First-principles data

With r²SCAN, we obtain for a Ga atom (bonded to 4 O; 2.40 Å from the defect) at interstitial H (charge +1; as a hydroxyl; nearest metals Ga at 2.4 Å, Ga at 2.4 Å, Ga at 2.6 Å, Ga at 2.9 Å and Ga at 2.9 Å) in amorphous gallium-zinc oxide (2:1 Ga:Zn) (remark: not checked against measurements; a learned potential made the glass; includes a lasting rearrangement of the glass; without the cell's charged background, about 0.2 eV higher per unit of positive charge; with the core hole its sign may differ) an initial-state Ga 1s binding-energy shift (relative to its element's mean in the defect-free film) of -0.11 eV and an initial-state Ga 1s binding-energy shift (relative to the same atom without the defect) of 0.01 eV.
Calculations on a Ga atom (bonded to 4 O; 3.06 Å from the defect) at interstitial H (charge +1; as a hydroxyl; nearest metals Ga at 2.5 Å, Ga at 2.6 Å, Ga at 3.1 Å, Ga at 3.4 Å and Ga at 3.5 Å) in amorphous Ga-Zn oxide (Ga:Zn = 5:1) with r²SCAN (remark: not checked against measurements; a learned potential made the glass; without the cell's charged background, about 0.2 eV higher per unit of positive charge; with the core hole its sign may differ) yield an initial-state Ga 1s binding-energy shift (relative to its element's mean in the defect-free film) of 0.17 eV and an initial-state Ga 1s binding-energy shift (relative to the same atom without the defect) of 0.11 eV.